First-principles data

| compound | space group | case | method | remark | calculated band gap [eV] | observed |
|---|---|---|---|---|---|---|
| LaHgSbS | R$\bar{3}$m | - | AM05 | - | 0.00 | - |
| NbTaC$_{2}$ | P3m1 | - | WC | - | 0.00 | - |
| Ti5NbIr6 | Immm | - | HSE06 | - | 0.00 | - |
| SbGaO$_{3}$ | Pnma | lattice fixed to that of SbInO$_{3}$ | HSE06 | - | 3.37 | - |
| ScB3N4 | P-43m | P-43m order | HSE06 | - | 4.22 | - |
| SeS | C2 | - | r2SCAN-L | - | 1.64 | - |
| L10 PtFe | P4/mmm | ε$_{biax}$ = +0.8% in the (001) plane | optB88-vdW | not the ground state | 0.00 | - |
| NdAs2O4Cl | P4/mmm | - | PBEsol | - | 0.00 | - |
| YPt$_{3}$ | Pm$\bar{3}$m | lattice fixed to that of YSn$_{3}$ | LDA (VWN) | - | 0.00 | - |
| Mg$_{2}$ZrPbO$_{6}$ | R3 | ε$_{biax}$ = +3% in the (0001) plane | r2SCAN | - | 2.49 | - |
| C9H3F2NO2S | C2/c | - | HSE06+D3(BJ) | - | 3.79 | - |
| Ge$_{3}$Bi$_{2}$Te$_{6}$ | R$\bar{3}$m | +1.8% shear deformation between [1$\bar{1}$00] and [0001] | r2SCAN | - | 0.70 | unstrained Ge3Bi2Te6 (R-3m): band gap = 0.24 eV (0 K) |
| Ca$_{3}$Nb$_{2}$O$_{8}$ | R$\bar{3}$m | - | r2SCAN | - | 4.82 | - |
| C7H8S | P21 | - | M08-HX | - | 6.70 | - |
| Sn2CdS3 | I4/mmm | - | r2SCAN+rVV10 | - | 0.00 | - |
| Hg$_{3}$Al$_{2}$Se$_{6}$ | R3 | - | PBEsol0 | - | 1.98 | - |
| Ba2UZnO6 | Fm-3m | +1.5% biaxial strain in the (001) plane | HSE06 | - | 3.57 | - |
| BaSrTi$_{2}$O$_{6}$ | Imm2 | - | HSE06 | - | 3.44 | Ba0.5Sr0.5TiO3 (alloy, Pm-3m): optical gap = 3.2 eV (film, spin-coated at 8000 rpm on Si, annealed at 850 C, Tauc plot from reflectance) |
| LaIrGe$_{2}$ | Cmcm | - | HSE06 | - | 0.00 | - |
| alpha-CF4 | C2/c | - | HSE06+D3 | - | 11.80 | - |
| TlSe-type InGaSe$_{2}$ | - | - | HSEsol+SOC | - | 0.00 | - |
| AlGaNb2O8 | Cm | +1% uniaxial strain along [001], other dimensions held | HSE06 | - | 5.02 | - |
| CaInPb | P6$_{3}$/mmc | at a pressure of 2 GPa | OFR2 | - | 0.00 | - |
| BaSrCr$_{4}$O$_{8}$ | P$\bar{3}$1m | - | PBEsol+DMFT | - | 0.00 | - |
| SnBi$_{2}$Se$_{2}$Te$_{2}$ | Imm2 | - | HSE06 | - | 0.00 | - |
| NpN | Fm$\bar{3}$m | - | WC | - | 0.00 | band gap = 0 eV (NaCl type, metallic, no gap) |
| ScRhGe | P-62m | - | PBEsol | - | 0.00 | - |
| BaSrNb$_{4}$O$_{12}$ | P2/m | ε$_{biax}$ = -2.4% in the (100) plane | HSE06 | - | 4.40 | unstrained Ba0.5Sr0.5Nb2O6 (alloy, P4bm): band gap = 3.4 eV (indirect, with tail to 2.6 eV, photoelectrolysis quantum efficiency) |
| Al$_{7}$P$_{5}$As$_{2}$ | I$\bar{4}$m2 | - | HSE06 | - | 2.13 | - |
| AgCNSe | Pnnm | - | HSE06 | - | 3.00 | - |
| MgCd$_{6}$S$_{7}$ | R3m | +1.5% biaxial (0001) strain at constant perpendicular cell length | HSE06 | - | 2.29 | - |
| Sc3Pb7 | Cmmm | on the lattice of Gd3Pb7 | HSE06 | - | 0.00 | - |